Q: What does DFT-r2SCAN give for an atomically thin sheet of Mo5Se8Te2 (Cm, monoclinic) (layer count 2)?
A: The VBM depth below vacuum is 5.17 eV.

Q: What does r2SCAN+SOC give for the (100) surface of LaPtGa3 (I4mm) (6.5 Å film) (remark: doubtful: it includes the strain energy of another functional's geometry)?
A: The surface formation energy is 1.24 J/m^2.

Q: What does DFT-PBEsol give for Ni4CuAl5 (P4/mmm, tetragonal)?
A: The lowest optical phonon frequency at Γ (imaginary shown as negative) is 96.71 cm-1.

Q: What does r2SCAN-L give for Cr6GaGe (Pm-3)?
A: The average DOS within approximately ±0.4 eV of the Fermi level is 0.743 states/eV per atom.

Task: estimate the DFT-HSE06 result for a (001) slab of LaSeO3F (P2_1/m, monoclinic) (d_slab = 13.4 Å).
Answer: calculated band gap E_g 5.25 eV

Task: estimate the v2-sregTM result for Sn3Te (P4/mmm, tetragonal).
Answer: calculated band gap E_g 0.00 eV

Q: What does DFT-PBEsol give for Sr substituting for La in CaLaPd5P2 (P4/mmm) (1 in 4)?
A: The energy of substitution is 0.81 eV.

Task: estimate the PBEsol+DMFT result for VPtS4 (C2/m, monoclinic).
Answer: calculated band gap E_g 0.00 eV

Task: estimate the DFT-r2SCAN result for a neutral C interstitial (C(i)) in Y5CN4 (R-3m, rhombohedral) (30-atom supercell).
Answer: maximum displacement of a host atom from its unrelaxed position 0.409 Å

Q: What does DFT-PBEsol give for Zr3Ti2Ag (P4/mmm, tetragonal)?
A: The calculated band gap E_g is 0.00 eV.

Q: What does r2SCAN+SOC give for a neutral Zr monovacancy (V(Zr)) in Zr2BTe (P6_3/mmc, hexagonal) (32-site supercell, all Δμ = 0 relative to the elemental phases)?
A: The E_f is 5.27 eV.

Q: What does LDA+SOC give for an atomically thin sheet of TiSe2 (P6_3/mmc, hexagonal) (number of layers: 1) (remark: doubtful)?
A: The work function φ is 5.58 eV.

Q: What does HISS give for a (001) slab of LiCaAs (P4/nmm, tetragonal) (d_slab = 13.7 Å)?
A: The calculated band gap E_g is 1.69 eV.

Task: estimate the MACE-MPA-0+D3(BJ) (machine-learned potential) result for a Sb atom occupying a Te lattice site (Sb(Te)) (site 1 of 3) in Ga4Al4Te3Se5 (P3m1, trigonal) (1 out of 9).
Answer: energy of substitution 1.01 eV

Task: estimate the DFT-r2SCAN result for TiVO4 (Pca2_1, orthorhombic).
Answer: highest spin moment of any atom 0.839 μ_B

Q: What does DFT-r2SCAN give for Hf substituting for Zn in ilmenite-type ZnTiO3 (R-3) (12.5% Hf)?
A: The unit-cell parameter a is 5.107 Å, the c is 13.99 Å, the average distance from the dopant site to its 6 nearest neighbors is 2.076 Å and the atomic volume change ΔΩ/Ω_0 is 1.770 %.